With r2SCAN+rVV10, we obtain for a neutral missing Mg atom in HgMgTe$_2$ [No. 122] (Mg-rich) a formation energy of 3.42 eV.
With DFT-r2SCAN, we obtain for a neutral missing Cu atom in CdCu$_4$P$_{10}$ [No. 160] (Cu-rich) a formation energy of 1.54 eV.
Calculations on a neutral missing N atom in Hf$_5$Al$_2$N$_3$ [No. 166] (N-rich) with DFT-r2SCAN yield a formation energy of 4.04 eV.
With DFT-r2SCAN, we obtain for a neutral missing Pd atom in Cu$_4$Pd [No. 84] (Pd-rich) a formation energy of 1.62 eV.
With r2SCAN+rVV10, we obtain for a neutral S vacancy in As2Te2S [P21/c] (S-rich) a formation energy of 1.04 eV.
Calculations on a neutral missing Mn atom in Al$_5$CoMn [No. 63] (Mn-rich) with DFT-r2SCAN yield a formation energy of 1.43 eV.
With DFT-r2SCAN, we obtain for a neutral Ni vacancy in Dy2Ni3Si5 [Ibam] (Ni-rich) a formation energy of 2.12 eV.
With DFT-r2SCAN, we obtain for a neutral missing La atom in Rh$_4$La$_3$Ge$_4$ [No. 71] (La-rich) a formation energy of 4.38 eV.
With DFT-r2SCAN, we obtain for a neutral missing N atom in Zn$_2$La$_4$N [No. 12] (N-rich) a formation energy of 3.06 eV.
Calculations on a neutral Cr vacancy in KCr3S5 [C2/m] (Cr-rich) with DFT-r2SCAN yield a formation energy of 4.53 eV.
Calculations on a neutral missing Cu atom in Cu$_3$PTe$_4$ [No. 121] (Cu-rich) with r2SCAN+rVV10 yield a formation energy of 0.07 eV.
With DFT-r2SCAN, we obtain for a neutral missing O atom in NbTaO$_4$ [No. 12] (O-rich) a formation energy of 5.77 eV.